At the GGA-PBEsol level, the NbNiAs(210) surface (Pnma) (no spin) shows an E_surf of 1.67 J/m². At the r²SCAN level, NaNbN2 (R-3m) shows a relative energy of the chalcopyrite phase of 14 meV/atom. At the GGA-PBEsol level, Co2Pd14S7 (Fmm2) shows a largest atom-resolved magnetic moment of 1.55 Bohr magnetons, a saturation magnetic polarisation Js of 0.15 T, a magnitude of the spin polarisation of the Fermi-level density of states of 54 % and an energy of the lowest non-ferromagnetic order relative to the ferromagnetic state of 6 meV per magnetic atom. According to r²SCAN, Sc2HfSi (C2/m) has a theoretical density of 5.81 g/cc, a decomposition energy (negative if stable) of 98 meV/atom, a crystal binding energy relative to isolated atoms of 5.24 eV per atom and a density of states at the Fermi energy of 0.69 per eV per atom. According to r2SCAN+rVV10, AgAu(OH)2 (P-1) has a mean atomic volume of 11.5 Å3/atom. At the r²SCAN level, Li8V5S14 (P21/m) shows a magnetization M of 0.19 μB per atom. At the r2SCAN+rVV10 level, ZrSnSiO6 (C2/m) shows a computed direct band gap of 2.74 eV. At the r2SCAN+rVV10 level, Bi2FeTe5 (P-3m1) shows a largest atom-resolved magnetic moment of 3.43 Bohr magnetons, a saturation magnetic polarisation Js of 0.00 T, a magnitude of the spin polarisation of the Fermi-level density of states of 0.00 % and an energy of the lowest non-ferromagnetic order relative to the ferromagnetic state of -257 meV per magnetic atom. According to r2SCAN+U, Mg7Mo2O10 (C2/m) has a magnetization M of 0.00 μB per atom. According to r2SCAN+rVV10, GaTiSbO6 (Fdd2) has a theoretical density of 5.84 g/cc, a decomposition energy (negative if stable) of -3 meV/atom and a crystal binding energy relative to isolated atoms of 5.47 eV per atom. According to r2SCAN+rVV10, Sb5B22N22H2Br7F2 (P1) has a theoretical density of 3.37 g/cc, a decomposition energy (negative if stable) of 31 meV/atom and a crystal binding energy relative to isolated atoms of 5.82 eV per atom. According to r²SCAN, Cr2Ge (Cmcm) has a magnetization M of 0.00 μB per atom. At the r2SCAN with spin-orbit coupling level, GeSb2Po2Te2 (R-3m) shows a signed inversion gap at the r2SCAN level (positive if normal, negative if inverted) of -0.27 eV. According to r²SCAN, Ti3N (Cmmm) has a relative excess of the density of states just below the Fermi level over that just above of 20 % and a DOS on the side of EF with fewer states of 0.48 per eV per atom. According to r²SCAN, Pt12(BF4)(PO4)(SO4)10 (P2) has a formation enthalpy of -1.10 eV per atom. According to r2SCAN+rVV10, Y2Rh3AuHg2 (Pm) has a mean atomic volume of 18.2 Å3/atom.